Calculated properties

| compound | symmetry | system | method | remark | result |
|---|---|---|---|---|---|
| OH on the InP(100) 2×2 reconstruction, P-dimer terminated, one H per dimer | - | 0.72 intact molecules per nm² | r²SCAN+rVV10 | a bond of the surface opens | net Bader charge of the adsorbate -0.70 e; adsorption-induced vacuum level shift 0.15 eV; size of the Hirshfeld-partitioned spin moment on the adsorbed species 0.07 Bohr magnetons |
| O vacancy near the interface in ZrO2/SiO2/Si(001) | - | 0.8 Å inside a-SiO2, from interface 3, the second interface of SiO2 with ZrO2, site with 1 Si + 2 Zr neighbours | TASK | one site in one model; a metastable level in HSE06; not converged with the cell's size; the same calculation in HSE06 missed its lab check | (+2/+1) charge transition level above the Si VBM 0.23 eV |
| a single Ag adatom on hydroxylated α-Al2O3(0001), with 15.3 bridging OH per nm² | - | - | HSE06+D3(BJ)//r²SCAN+rVV10 | the same calculation in r2SCAN+rVV10 missed its lab check on metal adatoms | adatom adsorption energy, E_ads = E(slab+atom) − E(slab) − E(atom) -0.529 eV |
| amorphous Ga-Zn oxide (Ga:Zn = 2:1) | - | O atom (bonded to 2 Ga and 1 Zn at 1.84 to 1.95 Å), defect-free, quenched sample 8 | LAK on r²SCAN geometries | such values missed their lab check; a learned potential made the glass | ¹⁷O NMR quadrupolar coupling parameter C_Q 4.84 MHz |
| CaTiO3 in the perovskite structure with 3 Nd and 3 Al substituting for Ca and Ti, respectively, per 8 f.u. | - | one SQS supercell relaxed to zero stress, P1 symmetry, pseudocubic a ≤ b ≤ c | GGA-PBEsol | not checked against measurements | a-axis lattice constant 3.782 Å; cell parameter along the b axis 3.792 Å; c-axis lattice constant 3.797 Å; formula-unit volume 54.45 Å^3 |
| CaF2 | Fm-3m | vacancy of Ca, net spin 0 μB at charge 0 and 1 μB at charge -1 | r²SCAN | from an extrapolated curve; such values missed their lab check | ΔE_rel at q = 0, initial geometry q = -1 1.46 eV |
| α-cristobalite SiO2(101) with 4.9 single silanols per nm² | - | C atom (in C12H30HfN3; bonded to 3 H and C; one of 6 alike) of the adsorbed product of the step O-H* + Hf(NEt2)4 → O-Hf(NEt2)3* + HNEt2, coverage 0.61 per nm² | PBEsol ΔSCF on r²SCAN+rVV10 geometries | not checked against measurements; the product may have lower forms | core-level C 1s binding-energy shift (relative to C bonded to 3 H and C in gaseous Hf(NEt2)4) -0.19 eV |
| polar orthorhombic (Pca21) HfO2 with La on 12.5% of the cation sites, Si on 6.25% of the cation sites and compensating vacancies on 3.12% of the O sites | - | stress-free, one quasi-random Hf26La4Si2O62 cell, single domain, axis 1 the long one and 3 along the polarization as counted from fluorite | HSE | not checked against measurements | stiffness matrix element C44 49 GPa; stiffness matrix element C55 46 GPa; stiffness matrix element C66 88 GPa |
| Ti on Cu sites at the coincidence-matched interface of TiN(001) with Al-terminated θ-CuAl2(001) | - | area per solute 0.72 nm², supercell with 1:4 surface cells, rotation angle 0°, in-plane strains in TiN of 0.3% and 0.3% | r²SCAN | not checked against measurements; an idealized interface, with no sites tried inside the TiN; may depend strongly on the coverage | E_seg^surf for solute left on TiN after separation (reference: substitutional site in bulk CuAl2, negative if bound) 2.15 eV |
| elementary step SiH3N(CH3)2* → SiH2N(CH3)2* + H* on tetragonal MoSi2(112) (Si termination) with C6H6 pre-adsorbed at 1.8 per nm² | - | supercell area of 1.65 nm² | RPBE//rev-vdW-DF2 | an adsorbed state may be short-lived; the barrier may be too high, as the path starts above the reactants' lowest state; the reactant is unbound in this method, so this means little | barrier height from the adsorbed reactant to the transition state 0.30 eV |
| amorphous Ta2O5 with a surface OH density of 4.7 nm⁻² | - | C atom (in C6H18N3Ta; bonded to 3 H and N; one of 6 alike) of the adsorbed product of the step O-H* + O-Ta(NMe2)4* → (O)2Ta(NMe2)3* + HNMe2 (earlier: Ta(NMe2)5 binds at O-H and loses NMe2 as HNMe2), adsorbed at a surface density of 0.79 × 10¹⁴ per cm² | r²SCAN+rVV10 | one small patch, and a learned potential made the glass; the surface is metastable, as it has a lower form; the product may have lower forms | smallest bonded C–H distance 1.09 Å; length of the longest carbon–hydrogen bond 1.10 Å; bond distance R(C–N) 1.45 Å; z coordinate relative to the highest non-hydrogen atom of the slab without adsorbate 0.1 Å |
| Co(CH2CHCH2)(CO)3* → Co(CO)3* + CH2CHCH2* on Si-terminated CoSi2(111) with 2.7 N(CH3)2 nm⁻² preadsorbed | - | supercell area of 1.49 nm² | r²SCAN+rVV10//rev-vdW-DF2 | the same calculation in rev-vdW-DF2 missed its lab check on clean surfaces' barriers; the path may rise further; a lower path may have been missed; only an estimate, as no saddle converged | barrier height from the adsorbed reactant to the transition state 1.00 eV; saddle-point energy with respect to the gaseous reactant 0.17 eV |
| CTi | Fm-3m | lithium impurity atoms dissolved, rich limits from the elemental reference phases or the onset of spontaneous vacancy formation, neglecting secondary compound phases | optB86b-vdW on r²SCAN geometries | not checked against measurements | equilibrium Ea for interstitial diffusion from the ground-state site, Ti-rich 1.53 eV; equilibrium Ea for interstitial diffusion from the ground-state site, C-rich 1.53 eV |
| Ta2N | P-31m | Bi migration by the vacancy mechanism, on Ta's site, paired with a vacancy of Ta | PBEsol on r²SCAN geometries | not checked against measurements; the host rearranges differently round the pair and the lone vacancy | solute–vacancy binding enthalpy at 0 K (positive when the pair is bound) 1.60 eV |
| amorphous Ga-Zn oxide (Ga:Zn = 5:1) | - | O atom (bonded to 3 Ga; 2.62 Å from the defect) at interstitial H (charge -1; as a hydroxyl; nearest metals Zn at 2.5 Å, Ga at 2.5 Å, Zn at 2.6 Å, Ga at 2.8 Å and Ga at 3.0 Å) | LAK on r²SCAN geometries | such values missed their lab check; a learned potential made the glass; metals trap two of the electrons | ¹⁷O NMR quadrupolar coupling parameter C_Q 4.80 MHz |
| wurtzite GaN alloyed with Be and Si at 4.17% and 4.17% of the cation sites, respectively | - | unstressed, disorder represented by a single Ga44Be2Si2N48 quasirandom cell | GGA-PBEsol | not checked against measurements | a-axis lattice constant 3.158 Å; c-axis lattice parameter 5.146 Å |
| amorphous gallium-zinc oxide (1:5 Ga:Zn) | - | Zn atom (bonded to 3 O; 3.61 Å from the defect) at an O vacancy (charge 0; the missing O was bonded to 4 Zn; nearest metals Zn at 1.6 Å, Zn at 1.7 Å, Zn at 1.7 Å, Zn at 2.0 Å and Zn at 3.1 Å) | HSE06 on r²SCAN geometries | such values missed their lab check; a learned potential made the glass | zinc-67 quadrupolar coupling C_Q 52.3 MHz |
| zinc-blende SeZn | - | As substitutional on Zn, net charge +1 per defect, number density 1 x 10^20/cm^3, scattering by free charge carriers excluded | PBEsol (partly with r²SCAN force constants) + T-matrix and Boltzmann transport | the same calculation in r2SCAN missed its lab check on dopants that give free carriers; the defect's scattering is probably a little low; from a small supercell, whose images affect the defect strongly | phononic thermal conductivity kph at 200 K 15.6 W m-1 K-1; phononic thermal conductivity kph at 400 K 8.60 W m-1 K-1; phononic thermal conductivity kph at 600 K 5.81 W m-1 K-1 |
| SiMe3Cl adsorbed on GaN(0001), with three F for every four top Ga atoms | - | coverage 0.95 per nm², reacted: split into SiC3H9 (on F) and Cl (on Ga), 1 Si-Cl bond opened | ωB97M-V//r²SCAN+rVV10 | not checked against measurements; the slab has an unscreened polarization field; other products may be lower | energy of reactive adsorption from the gas phase, negative for exothermic adsorption -2.20 eV |
| O3-based thermal ALD of ruthenium from [Ru(acac)2(CO)2] on Ru(0001) | - | doses: 10 Pa for 2 s then 100 Pa for 10 s, with 5 s purges, acac: acetylacetonate | a mean-field microkinetic model on rev-vdW-DF2 (worse than guessing on published processes) | this model missed its lab check; the model has no sink for the precursor's carbon, so any that stays limits growth; self-limited growth; not yet steady | net growth per cycle (GPC) of Ru at 100 °C 1.0 atoms/nm² |
| substrate-free HfO2 film with a thickness of 6 cation layers, cut parallel to the (010) plane of the polar Pca21 crystal | - | c as the polar axis, uptake of 2 HCl per surface in a 26 Å² cell | r²SCAN+rVV10 | not checked against measurements; the bare film is only metastable | adsorption energy per HCl relative to the bare film (negative if favorable) -2.114 eV |
| the aqueous cleavage of the Si-O bond of Si(CH3)(OH)2-OSiH3 (a cluster model of a low-k organosilicate) by HF | - | 6 further explicit waters, etchant at 1 mol/L, associative path | LC-ωPBE-D3(BJ)/SMD//B3LYP-D4 | this method missed its lab check; the change with temperature is unreliable | decadic logarithm of the Eyring–Polanyi rate per bond in s⁻¹ at 80 °C with etchant at 1 mol dm⁻³ 1.5 |
| B2Zr | P6/mmm | vacancy-mediated migration of Rh, Zr sublattice, paired with V_Zr, rich limits at the elemental references or the onset of spontaneous vacancy formation, other compounds not considered | r²SCAN | this method missed its lab check; may not be converged with the cell's size; diffusion in real samples may be far faster | activation energy of diffusion with equilibrium vacancies, Zr-rich 9.43 eV; activation energy of diffusion with equilibrium vacancies, B-rich 6.23 eV |
| aqueous conversion of [MoO2(C2HO4)(C2H2O4)(C2O4)]⁻ (distorted octahedral, singlet, ligand bound by 4 carboxyl O, protonated at carboxyl O ×3) to [MoO2(C2HO4)3(H2O)]⁻ (octahedral, singlet, ligand bound by 3 carboxyl O, protonated at carboxyl O ×3) | - | balanced by liquid water; ligand, in any protonation state: oxalate | LC-ωPBE-D3(BJ)/SMD//B3LYP-D4 with no outer waters | not checked against measurements | ΔG⦵ at 25 °C 16.6 kJ/mol |